| formula | symmetry | system | functional | energy relative to the I4/mmm order with 100% unlike pairs [meV/atom] |
|---|---|---|---|---|
| CoNiAgAl3 | I4/mmm | I4/mmm order with 80% unlike pairs | PET-OMat-S (machine-learned potential) | -6.471 |